Computed values

Task: estimate the DFT (r2SCAN) result for Mg on Zn's site next to a vacancy of Zn in InGaZnO4 [P2/m] (Ga and Zn ordered in rows, charge -2).
Answer: Bader charge of O (one atom 1.4 Å from the defect's centre) -1.33 e, Bader charge of O (one atom 1.7 Å from the defect's centre) -1.36 e, Bader charge of O (mean over 2 atoms 2.8 Å from the defect's centre, the lower in value of 2 sorts there) -1.38 e, Bader charge of O (mean over 2 atoms 2.8 Å from the defect's centre, the higher in value of 2 sorts there) -1.27 e, Bader charge of Ga (mean over 4 atoms 2.8 Å from the defect's centre) 1.92 e and Bader charge of O (one atom 3.4 Å from the defect's centre, the lower in value of 2 sorts there) -1.33 e